Crystal; System; Theory; Remark; Result
Sc-substituted wurtzite AlN (50% cation-site substitution); (0001) film at -2% biaxial strain, one quasi-random Al24Sc24N48 cell; r²SCAN+rVV10; -; "Al effective coordination number 4.0; mean bond length around Al 1.905 Å; Sc effective coordination number 4.0; mean bond length around Sc 2.076 Å; N effective coordination number 3.8; mean bond length around N 1.971 Å"
polar Pca2₁ ZrO2 with cation-site fractions of 6.25% Al and 6.25% Ta; (001) film at 0% biaxial strain, one quasi-random Zr28Al2Ta2O64 cell; r²SCAN+rVV10; -; "Al effective coordination number 5.7; mean bond length around Al 1.960 Å; Zr effective coordination number 6.6; mean bond length around Zr 2.137 Å; Ta effective coordination number 6.5; mean bond length around Ta 2.036 Å"
Ga-substituted wurtzite Al0.67Sc0.33N (16.7% cation-site substitution); stress-free, one quasi-random Al24Sc16Ga8N48 cell; r²SCAN+rVV10; -; "Al effective coordination number 4.0; mean bond length around Al 1.905 Å; Sc effective coordination number 4.0; mean bond length around Sc 2.075 Å; Ga effective coordination number 4.0; mean bond length around Ga 1.964 Å"
Al-doped tetragonal (P42/nmc) Hf0.5Zr0.5O2 with Al on 12.5% of cation sites and compensating vacancies on 3.12% of O sites; clamped to the polar phase's (111) plane at +2% biaxial strain, in its own lowest orientation, one quasi-random Hf14Zr14Al4O62 cell; r²SCAN+rVV10; the tetragonal cell is distorted, and is tetragonal only on average; "Al effective coordination number 4.4; mean bond length around Al 1.839 Å; Hf effective coordination number 6.3; mean bond length around Hf 2.121 Å; Zr effective coordination number 6.6; mean bond length around Zr 2.153 Å"
La-substituted wurtzite Al0.67Sc0.33N (16.7% cation-site substitution); (0001) film at +1% biaxial strain, one quasi-random Al24Sc16La8N48 cell; r²SCAN+rVV10; -; "Al effective coordination number 3.9; mean bond length around Al 1.927 Å; Sc effective coordination number 4.1; mean bond length around Sc 2.120 Å; La effective coordination number 4.2; mean bond length around La 2.385 Å"
layered h-Al0.67Sc0.33N (constrained flat) with 18.8 cat.% Mg and charge-compensating nitrogen vacancies (6.25% of N sites); stress-free, one quasi-random Al23Sc16Mg9N45 cell; r²SCAN+rVV10; -; "Al effective coordination number 4.3; mean bond length around Al 1.963 Å; Sc effective coordination number 4.8; mean bond length around Sc 2.120 Å; Mg effective coordination number 4.0; mean bond length around Mg 2.092 Å"
Hf0.5Zr0.5O2, antipolar o-phase (Pbca), Al on 6.25% of cation sites, 1.56% of O sites vacant for charge compensation and another 1.56% of O sites vacant without compensation; stress-free, one quasi-random Hf15Zr15Al2O62 cell; r²SCAN+rVV10; -; "Al effective coordination number 4.9; mean bond length around Al 1.907 Å; Hf effective coordination number 6.8; mean bond length around Hf 2.131 Å; Zr effective coordination number 6.4; mean bond length around Zr 2.137 Å"
TiO2 in the rutile structure with Al on 2 of the Ti sites and Li on 2 of the interstitial sites in 8 formula units; lowest arrangement found, stress-free, space group C2; r²SCAN+rVV10; not checked against measurements; "effective coordination number (ECoN) of Al 5.5; max. Al displacement from ideal site 0.17 Å; max. O displacement from ideal site 0.15 Å; mean bond distance around Li 1.911 Å; minimum Li bond distance d_min 1.835 Å; effective coordination number (ECoN) of Li 4.6"
wurtzite-type Al0.75Sc0.25N containing Hf at 6.25% of cation sites and charge-balancing cation vacancies at 2.08% of cation sites; (0001) film at -2% biaxial strain, one quasi-random Al32Sc12Hf3N48 cell; r²SCAN+rVV10; -; "Al effective coordination number 4.0; mean bond length around Al 1.887 Å; Sc effective coordination number 4.0; mean bond length around Sc 2.064 Å; Hf effective coordination number 4.4; mean bond length around Hf 2.073 Å"
zinc blende Al0.75Sc0.25N with Zn on 8.33% of the cation sites and Si on 8.33% of the cation sites; stress-free, one quasi-random Al28Sc12Si4Zn4N48 cell; r²SCAN+rVV10; -; "Al effective coordination number 3.9; mean bond length around Al 1.903 Å; Sc effective coordination number 3.9; mean bond length around Sc 2.058 Å; Zn effective coordination number 4.0; mean bond length around Zn 2.029 Å"
layered hexagonal (held flat) Al0.67Sc0.33N with Ga on 8.33% of the cation sites; clamped to the wurtzite phase's (0001) plane at -2% biaxial strain, one quasi-random Al28Sc16Ga4N48 cell; r²SCAN+rVV10; -; "Al effective coordination number 3.2; mean bond length around Al 1.807 Å; Sc effective coordination number 4.0; mean bond length around Sc 2.007 Å; Ga effective coordination number 3.1; mean bond length around Ga 1.823 Å"
layered hexagonal (held flat) Al0.75Sc0.25N with Y on 2.08% of the cation sites; stress-free, one quasi-random Al35Sc12YN48 cell; r²SCAN+rVV10; -; "Al effective coordination number 4.6; mean bond length around Al 1.972 Å; Sc effective coordination number 4.8; mean bond length around Sc 2.105 Å; Y effective coordination number 4.9; mean bond length around Y 2.195 Å"
wurtzite-type AlN containing Zr at 6.25% of cation sites and charge-balancing cation vacancies at 2.08% of cation sites; (0001) film at +2% biaxial strain, one quasi-random Al44Zr3N48 cell; r²SCAN+rVV10; -; "Al effective coordination number 4.0; mean bond length around Al 1.910 Å; Zr effective coordination number 4.0; mean bond length around Zr 2.078 Å; N effective coordination number 3.9; mean bond length around N 1.916 Å"
Gd-substituted wurtzite Al0.67Sc0.33N (12.5% cation-site substitution); stress-free, one quasi-random Al26Sc16Gd6N48 cell; r²SCAN+rVV10; -; "Al effective coordination number 3.9; mean bond length around Al 1.917 Å; Sc effective coordination number 4.0; mean bond length around Sc 2.099 Å; Gd effective coordination number 4.2; mean bond length around Gd 2.259 Å"
monoclinic (P21/c) Hf0.5Zr0.5O2 with Al on 6.25% of the cation sites and W on 3.12% of the cation sites; stress-free, one quasi-random Zr15Hf14Al2WO64 cell; r²SCAN+rVV10; -; "Al effective coordination number 5.3; mean bond length around Al 1.940 Å; Hf effective coordination number 6.6; mean bond length around Hf 2.124 Å; Zr effective coordination number 6.5; mean bond length around Zr 2.128 Å"
(Ca, Zr) co-doped layered hexagonal AlN with 12.5% Ca and 12.5% Zr on the cation sites, layers held flat; stress-free, one quasi-random Al36Ca6Zr6N48 cell; r²SCAN+rVV10; -; "Al effective coordination number 4.3; mean bond length around Al 1.962 Å; Zr effective coordination number 4.7; mean bond length around Zr 2.109 Å; Ca effective coordination number 4.8; mean bond length around Ca 2.254 Å"
rock-salt phase of Al0.75Sc0.25N containing 2.08 at.% Mg (cation basis) and 2.08 at.% O (anion basis); stress-free, one quasi-random Al35Sc12MgN47O cell; r²SCAN+rVV10; -; "Al effective coordination number 5.9; mean bond length around Al 2.055 Å; Sc effective coordination number 5.9; mean bond length around Sc 2.151 Å; Mg effective coordination number 5.9; mean bond length around Mg 2.124 Å"